We ran DFT (r2SCAN) on cubic Ge8 P1 Pt4 in Pm-3m and found that its theoretical energy band gap is 0.00 eV. When orthorhombic Be1 Cd1 Se2 in Pna2₁ is calculated with DD-r²SCANH with spin-orbit coupling, the theoretical energy band gap is 3.17 eV. We ran hybrid DFT (HSE06) on tetragonal Bi2 Cl2 Cu1 O4 Y1 in I-4m2 and found that its theoretical energy band gap is 2.09 eV. We ran hybrid DFT (HSE06) on monoclinic Ca3 Pb1 S4 in P2₁/m and found that its theoretical energy band gap is 3.16 eV. We ran DFT (r2SCAN) on AcInO3 in Imma and found that its theoretical energy band gap is 3.10 eV. When AlPO4 (phase not stated) is measured, the optical gap is 8.1 eV. When AlPO4 in R-3 is calculated with hybrid DFT (HSE06), the theoretical energy band gap is 7.31 eV. When tetragonal In1 Mg2 Na1 Te4 in I-42m is calculated with hybrid DFT (HSE06), the theoretical energy band gap is 2.68 eV. We ran hybrid DFT (HSE06) on monoclinic Ca2 O6 Rb3 Sb1 in C2/m and found that its theoretical energy band gap is 4.31 eV. We ran hybrid DFT (HSE06) on BaGeB2O6 in I4/m and found that its theoretical energy band gap is 6.11 eV. We ran r²SCAN+rVV10 on Bi3GaS6 in P21/m and found that its theoretical energy band gap is 1.29 eV. We ran hybrid DFT (HSE06) on monoclinic Cu16 Li1 O32 Y7 in P2 and found that its theoretical energy band gap is 1.52 eV. When La6Sc4Al5BO24 in I-4c2 is calculated with hybrid DFT (HSE06), the theoretical energy band gap is 4.75 eV. When HoInTe2 in R-3m is calculated with hybrid DFT (HSE06) (remark: 4f levels left out), the theoretical energy band gap is 0.19 eV. When Na3VO4 in Pmn21 is calculated with DFT (r2SCAN), the theoretical energy band gap is 4.48 eV. Measurements on AlN (P63mc) find a band gap of 6.28 eV (wurtzite, 300 K). When wurtzite AlN in P63mc is calculated with hybrid DFT (HSE06), the theoretical energy band gap is 5.63 eV. When monoclinic As1 Hf1 Rb1 S1 in P2₁/c is calculated with hybrid DFT (HSE06), the theoretical energy band gap is 0.85 eV.